Computed values

According to TASK, an In vacancy near the interface of pseudomorphic In0.5Ga0.5As on InP(001) (3.7 Å into the InP from interface 1, at a site bonded to 4 P) (remark: one site in one model; a metastable level in HSE06; the same calculation in HSE06 missed its lab check) has an Et − Ev (-2/-3), In0.5Ga0.5As of 0.41 eV.
At the GGA-PBEsol level, Sc at the Σ5 (210)[001] symmetric tilt grain boundary in bcc Mo (one solute atom per 0.89 nm²) (remark: only its sign in r2SCAN was checked against measurements) shows a change in ideal work of separation per segregant atom, Rice-Wang thermodynamic model, segregant at its most favourable site on either fracture surface (negative if embrittling) of -1.25 eV.
At the HSE level, Hf on Si's site next to Zr on Si's site in alpha-quartz SiO2 in P3221 (in its lowest form at each charge) (remark: the supercell may bias an open shell's anisotropy; depends on the cell's size; not checked against measurements) shows a lowest principal value of the elastic dipole tensor for q = +1, EF = E_VBM (positive = expansive) of -3.3 eV, a middle of the three eigenvalues of the elastic dipole P, charge state q = +1, Fermi level pinned at the VBM, P > 0 for expansion of 1.9 eV and a largest principal value of the elastic dipole tensor in charge state +1 with the Fermi level at the VBM (positive for lattice expansion) of 12.8 eV.
At the DD-r²SCAN level, the Ge–Ca complex (Ge_Al–Ca_Al) in corundum (alumina) (in its lowest form at each charge) (remark: not checked against measurements) shows a defect relaxation volume in charge state +1 at EF = E_VBM of 13.2 Å3 and a defect relaxation volume in charge state +1 at EF = E_CBM of 21.2 Å3.
According to LAK on r²SCAN geometries, an O atom (neighbours Ga at 1.79 Å (which has 3 O), Zn at 1.93 Å (4 O), Zn at 2.08 Å (3 O); 2.2 Å from the defect) at an O vacancy holding one H (charge 0; as H on metal; the missing O was bonded to 2 Ga and 2 Zn; nearest metals Zn at 1.7 Å, Zn at 2.0 Å, Ga at 2.2 Å, Ga at 2.4 Å and Zn at 3.4 Å) in amorphous InGaZnO4 (remark: not checked against measurements; a learned potential made the glass; this form is never the stable one in HSE06) has a ¹⁷O isotropic hyperfine coupling constant of -41.5 MHz, a ¹⁷O HFC tensor principal value of least magnitude of -26.2 MHz, a ¹⁷O hyperfine coupling Ayy (intermediate-magnitude principal value) of -26.6 MHz and a ¹⁷O hyperfine principal value (largest in magnitude) of -71.6 MHz.
At the r²SCAN level, the Cl dopant at the O site of amorphous In-Ga-O with cation ratio In:Ga = 1:1 (at an O site originally bonded to Ga at 2.02 Å, In at 2.09 Å, In at 2.17 Å, In at 2.33 Å) (remark: a learned potential made the glass; not checked against measurements; one site in one model) shows a Fermi level, counted upwards from the conduction band minimum, at which the ion takes two electrons and parts into a neutral O vacancy and a distant ion (charge +1) of 0.27 eV.
According to r²SCAN, Rh incorporated on the Nb sublattice (Rh_Nb) in ferroelectric lithium niobate in R3c (remark: this charge state isn't settled) has a r_min(Rh–O), charge state q = +4 of 1.82 angstrom and a Δr(Rh) from the lattice site, q = +4 of 0.60 angstrom.
At the HSE level, the vacancy–Y complex (V_O–Y_Zr) in monoclinic zirconia in P21/c (in its lowest form at each charge) (remark: the supercell may bias an open shell's anisotropy; not checked against measurements) shows a change in defect formation energy at -1.5% volumetric strain under hydrostatic deformation, charge state 0 of 74 meV, a change in defect formation energy at +1.5% volumetric strain under hydrostatic deformation, charge state 0 of -73 meV, a formation enthalpy change of the defect in charge state 0 with -2% equibiaxial strain in the (001) plane of 74 meV, a formation enthalpy change of the defect in charge state 0 with +2% equibiaxial strain in the (001) plane of -120 meV, a change in defect formation energy at -1% strain under uniaxial stress along [100], charge state 0 of 27 meV and a change in defect formation energy at +1% strain under uniaxial stress along [100], charge state 0 of -30 meV.
At the optB88-vdW//rev-vdW-DF2 level, CH* on Al/Cu-terminated η2-CuAl(001) (b < c < a) (1.23 nm² cell) (remark: not checked against measurements; the surface itself rearranges) shows an average formation energy per adsorbate at a coverage of 5.7 nm⁻², relative to gas-phase CH4 and H2 of 1.43 eV, an average formation energy per adsorbate at a coverage of 8.1 nm⁻², relative to gas-phase CH4 and H2 of 1.53 eV, an average formation energy per adsorbate at a coverage of 9.7 nm⁻², relative to gas-phase CH4 and H2 of 1.61 eV and an average formation energy per adsorbate at a coverage of 11.4 nm⁻², relative to gas-phase CH4 and H2 of 1.95 eV.
At the r²SCAN ΔSCF on r²SCAN+rVV10 geometries level, an O atom (in C2H3O2; bonded to C, and to Y of the surface) of reacted acetic acid (split into C2H3O2 (on Y) and H (on O)) on fluorinated (111) surface of cubic bixbyite Y2O3 with 3.1 bridging F atoms per nm² (coverage 0.52 per nm²) (remark: not checked against measurements; other products may be lower) shows an EB(O 1s) − EB(O 1s, O bonded to C in AcOH gas) of -1.41 eV, an initial-state component of the O 1s binding energy shift with respect to O bound to C in gaseous AcOH of 0.20 eV and a final-state effect on the O 1s core-electron binding energy shift from O bonded to C in gaseous AcOH of -1.61 eV.
According to HSE06 on r²SCAN+rVV10 geometries, tetragonal (P42/nmc) Hf0.5Zr0.5O2 doped with 6.25 at.% Sn (cation basis) (clamped to the polar phase's (001) plane at 0% biaxial strain, in its own lowest orientation, one quasi-random Hf15Zr15Sn2O64 cell) (remark: not checked against measurements) has an E_HOMO − E_HOMO(polar Pca2_1 film), anion-aligned of -0.15 eV and an anion-aligned conduction band edge, with the polar Pca21 film's conduction band edge as zero of 0.25 eV.
According to r²SCAN molecular dynamics, the recoil ejection of H2O from the surface of hydroxylated monoclinic HfO2(001), with 7.6 bridging OH per nm², then modified (added HCl: 5.7 per nm²) (kick along the outward normal to the group H2O as a whole, which has 1 O-Hf bond to the surface and whose O lies 1.14 Å below the highest atom, 1.06 nm² cell at 0 K) (remark: not checked against measurements; may be off, as the trajectory didn't conserve energy well) has an estimated outward kinetic energy of the ejected H2O after a recoil of 1.915 eV of 0.01 eV.
According to HSE06 on r²SCAN geometries, an O atom (bonded to 1 In, 1 Ga and 1 Zn; 3.11 Å from the defect) at an O vacancy holding one H (charge -1; as H on metal; the missing O was bonded to 1 In, 1 Ga and 1 Zn; nearest metals Ga at 1.8 Å, Zn at 2.5 Å, In at 2.6 Å, Zn at 3.0 Å and In at 3.5 Å) in In-Ga-Zn oxide (amorphous, 4:2:3 metal atomic ratio) (remark: such values missed their lab check; a learned potential made the glass; it may ionize in a larger cell; metals trap two of the electrons, and in HSE06 such forms are almost never as stable as charge +1) has a NQCC C_Q for ¹⁷O of 4.56 MHz.
At the r²SCAN+rVV10//rev-vdW-DF2 level, SiH2Cl adsorbed on the Br-precovered (6.4 nm⁻²), Si-terminated (112) surface of tetragonal WSi2 (1.24 nm² cell) (remark: the same calculation in rev-vdW-DF2 missed its lab check on clean surfaces; the surface itself rearranges; the layer rearranges into a higher form than its reference, and a lower one may exist; the layer has a lower arrangement that the search missed) shows a formation energy taking SiH4(g), HCl(g) and H2(g) as reference states of -1.05 eV and a ΔE_ads relative to the clean surface (positive = weaker adsorption) of 0.75 eV.
At the ωB97M-V//r²SCAN+rVV10 level, the reaction Hf* + 4 F* + 2 HNMe2(g) → HfF2(NMe2)2(g) + 2 HF(g) at the added Hf atom (originally bonded to 6 F) on HfF4(100) carrying one additional HfF4 formula unit (1.52 nm² cell) (remark: r2SCAN+rVV10 missed its lab check on which materials etch) shows an overall reaction energy per atom removed of 4.41 eV.
According to rev-vdW-DF2, an antiparallel bilayer of CdI2-type ZnBr2 on ZrSe2 midway between AbC AcB and AbC BaC stacking (sites lettered from the bottom, anions in capitals, strained to a common lattice) (remark: not checked against measurements) has a potential step (top vacuum minus bottom vacuum) of 108.5 mV.